Calculated properties

the reaction Ir(MeCp)(chd)* + O* → Ir(chd)* + cyclo[C(CH3)(O)CHCHCHCH]* on Ir(111), chd: 1,3-cyclohexadiene by optB88-vdW//rev-vdW-DF2 (remark: the same calculation in rev-vdW-DF2 missed its lab check; the path may rise further; only an estimate, as no saddle converged) → activation energy Ea (reference: reactants adsorbed separately) 0.64 eV
Cu (copper) in Fm-3m, suspended (111)-oriented film, 1.86 nm in thickness,, 9-atomic-layer slab, ordered H adsorption on the top side at a coverage of 9 × 10¹⁴ atoms/cm², conduction along [10-1] at 300 K by r2SCAN (remark: not checked against measurements) → ballistic-limit G/W (chemical potential shift Δμ = -0.2 eV) 19.7 G₀/nm, ballistic-limit G/W (chemical potential shift Δμ = -0.1 eV) 19.4 G₀/nm, ballistic-limit G/W (chemical potential shift Δμ = +0.1 eV) 18.8 G₀/nm, ballistic-limit G/W (chemical potential shift Δμ = +0.2 eV) 19.2 G₀/nm
hydroxylated α-cristobalite SiO2(101) (single silanols, 4.9 OH/nm²), surface O atom (bonded to H and Si, and to Zr of the adsorbate; level with the adsorbate-free surface's top heavy atom) beside the adsorbed product of the step O-Zr(NMe2)3* → O-ZrH(NMe2)2* + MeN=CH2 (earlier: Zr(NMe2)4 binds at O-H and loses NMe2 as HNMe2), at a coverage of 0.61/nm² by PBEsol ΔSCF on r²SCAN+rVV10 geometries (remark: its lab check passed, but had no case like this; the product may have lower forms) → O 1s core ionization energy (relative to the vacuum level of the surface with no adsorbate, calibrated using one experimental peak) 538.96 eV, oxygen 1s core-electron binding energy shift (ΔCEBE) from the same level in the substrate 1.02 eV
amorphous oxide of In and Zn in the atomic ratio 1:5, Zn atom (bonded to 4 O; 3.19 Å from the defect) at interstitial H (charge -1; as H on metal; nearest metals Zn at 1.7 Å, Zn at 1.9 Å, Zn at 2.3 Å, Zn at 2.6 Å and Zn at 3.1 Å) by r2SCAN (remark: not checked against measurements; a learned potential made the glass; usually not the lowest form at this charge; without the cell's charged background, about 0.2 eV higher per unit of positive charge; with the core hole its sign may differ) → Zn 1s binding energy shift without final-state effects, relative to the Zn average in the defect-free film 0.10 eV, Zn 1s binding energy shift without final-state effects, relative to the same atom in the absence of the defect 0.02 eV
Zr substituting for Mo adjacent to V_S in free-standing monolayer 2H-MoS2 by HSE06 (remark: such sites, shapes and spins missed their lab check) → distance from Zr to the nearest S atom, charge state q = +1 2.47 angstrom, q_Bader(Zr), charge state +1 1.88 e, distance from Zr to the nearest S atom, charge state q = 0 2.46 angstrom, q_Bader(Zr), charge state 0 1.85 e, total spin magnetisation (q = -1) 1 Bohr magnetons, distance from Zr to the nearest S atom, charge state q = -1 2.48 angstrom
SrTiO3-based perovskite alloy with 4 La on the Sr sublattice and 4 Sc on the Ti sublattice per 8 formula units, one SQS supercell relaxed to zero stress, P1 symmetry, pseudocubic a ≤ b ≤ c by PBEsol (remark: not checked against measurements) → a-axis lattice constant 3.958 angstrom, lattice constant b 3.962 angstrom, unit-cell dimension c 3.974 angstrom, formula-unit volume 62.31 Å^3, mean bridging-anion bond angle between neighbouring octahedra 156.7 deg, max. cell-angle deviation from 90° 0.2 deg
water attack on Ge(SiH3)2F–H (molecular model of SiGe) with Ge–H bond scission in the aqueous phase, pure water, 3 explicit water molecules added, via the associative pathway by LC-ωPBE-D3(BJ)/SMD//B3LYP-D4 (remark: this method missed its lab check; no saddle was found, so a constrained structure stands in for it) → activation free energy from the separated reactants to the first transition state (Ge–O bond formation) at 25 °C 25.0 kJ mol⁻¹
amorphous InGaZnO4 with a low mass density of 5.53 g cm⁻³, Ga atom (bonded to 4 O at 1.84 to 1.90 Å), sample 3, generated by quenching, no defect introduced by r2SCAN (remark: such values missed their lab check; a learned potential made the glass) → NQCC C_Q for Ga-71 -15.8 MHz, EFG asymmetry parameter η 0.42
MoOCl4 on the bare (101) surface of anatase TiO2, adsorbed without dissociation, 0.86/nm² by HSE06-D3//r²SCAN+rVV10 (remark: not checked against measurements; partly dissociated, with a bond stretched by over 18%; at best metastable, as a reacted form is lower in r2SCAN+rVV10) → binding energy to the surface (negative if bound) -1.86 eV
solid Mo(C6H9)(C5H5)(CO)2 (C6H9 has SMILES C1=CCCC[CH-]1), molecular crystal, SG P21/c, 4 f.u./primitive cell, hypothetical packing modeled on the Cr analog by rev-vdW-DF2 → mean bond length ⟨d(Mo–C)⟩ 2.264 angstrom, shortest intermolecular carbon–hydrogen contact distance 2.59 angstrom, shortest intermolecular oxygen–hydrogen contact distance 2.41 angstrom, shortest intermolecular H···H distance 2.27 angstrom, shortest intermolecular molybdenum–carbon contact distance 4.31 angstrom
thermal ALD, film: MoSi2, starting surface: tetragonal MoSi2(112), Si-terminated, pulse sequence: MoO2Cl2, SiCl4, H2, doses: 10 Pa for 2 s then 100 Pa for 10 s then 100 Pa for 10 s, with 5 s purges by a mean-field microkinetic model on rev-vdW-DF2 (worse than guessing on published processes) (remark: this model missed its lab check; some by-products' volatility is assumed; saturation is unsure, as dense layers rebuild the surface; no growth of MoSi2, with solid SiO2 favoured; that may be false, as this functional puts deposition too far uphill) → net growth per cycle (GPC) of Mo at 400 °C 0.00 atoms/nm², net growth per cycle (GPC) of Si at 400 °C 0.00 atoms/nm²
a (001) superlattice of perovskite SrTiO3 and BaTiO3, 2 and 2 cation planes in turn, stress-free, space group Cm by r²SCAN+rVV10 (remark: not checked against measurements) → largest oxygen shift from the ideal position 0.11 angstrom
monoclinic Hf0.5Zr0.5O2, space group P21/c, doped with magnesium (3.12% of cation sites) and containing 1.56% compensating oxygen vacancies, on a (001) polar-phase template at +3% epitaxial strain, in its own energetically favored orientation, one Zr16Hf15MgO63 quasirandom configuration by HSE06 on r²SCAN+rVV10 geometries (remark: not checked against measurements) → theoretical band gap Eg (counting any defect levels) 5.38 eV
ethylbenzene adlayer on Ru(10-11), 0.93 nm² cell, PhEt: ethylbenzene by RPBE//rev-vdW-DF2 (remark: not checked against measurements) → average chemisorption or physisorption energy per adsorbate at 1.1 per nm², negative if bound -0.70 eV, average chemisorption or physisorption energy per adsorbate at 2.2 per nm², negative if bound -0.06 eV, average chemisorption or physisorption energy per adsorbate at 3.2 per nm², negative if bound 0.87 eV
an isolated pair of neutral In and Os atoms, lowest electronic state found, spin-unrestricted by scalar-relativistic r²SCAN → N↑ − N↓ at 1 Å separation 1, N↑ − N↓ at 1.1 Å separation 1, N↑ − N↓ at 1.2 Å separation 1, N↑ − N↓ at 1.3 Å separation 1, N↑ − N↓ at 1.4 Å separation 1, N↑ − N↓ at 1.5 Å separation 1
pre-reaction complex of the gas-phase ligand exchange SiCl4 + Al(C2H5)3 → SiCl3CH2CH3 + Al(C2H5)2Cl, singlet state by ωB97X-D3(BJ) → distance between the Al and Cl atoms that become bonded in the reaction 2.79 angstrom, Al-Cl Mayer bond order (bond formed by the reaction) 0.17